Simulation summary

## SrCu3Ge4O12 (space group Im-3)
PET-OMat-S (machine-learned potential) results
average volume per atom: 10.0 Å³ per atom

## KBaP (space group F-43m)
LDA results
average volume per atom: 34.3 Å³ per atom

## ordered Ga2.5Al0.5N2P (space group R3)
r2SCAN results
average volume per atom: 13.9 Å³ per atom

## ZrSb (space group P213)
HSE03 results
average volume per atom: 22.5 Å³ per atom